Computed values

According to r2SCAN+rVV10, zinc blende ZnO with uncompensated vacancies on 6.25% of the O sites (σ = 0, Zn48O45 supercell) has a cell volume divided by the number of cation sites of 22.70 Å3.
According to r2SCAN ΔSCF on r2SCAN+rVV10 geometries, an N atom (in C8H24N4Ta; bonded to 2 C and Ta) of the adsorbed product of the step Ta(NMe2)5 → Ta(NMe2)4* + NMe2* on clean Ru(0001) (θ = 0.99 nm⁻²) (remark: not checked against measurements; the product may have lower forms; the hole is probably overscreened in this small cell; a charge-transfer final state, so the main line may lie higher) has a N 1s XPS chemical shift vs. the mean for inequivalent N atoms bonded to 2 C and Ta in gas-phase Ta[N(CH3)2]5 (adsorbate-free surface work function added) of 0.42 eV and a final-state (screening) part of the N 1s shift (relative to N bonded to 2 C and Ta in gaseous Ta(NMe2)5, the mean over its unlike such atoms, after adding the adsorbate-free surface's work function) of -1.64 eV.